DFT results

Task: estimate the r²SCAN+rVV10 result for Ge1 La4 Sb2 (space group I-42d, No. 122).
Answer: volume 31.4 Å³/atom

Task: estimate the r2SCAN meta-GGA result for Rh1 Sb1 Y4 (space group C2/c, No. 15).
Answer: local magnetic moment on Rh -0.11 μB

Task: estimate the HSE06 hybrid DFT result for U2CmO6 (space group Cc, No. 9).
Answer: magnitude of the largest Cm magnetic moment within an atomic sphere 6.49 μB and maximum absolute site-projected moment within U spheres 1.67 μB

Q: What does r2SCAN meta-GGA give for diopside (CaMgSi2O6) (space group C2/c, No. 15)?
A: The calculated E_gap is 5.96 eV.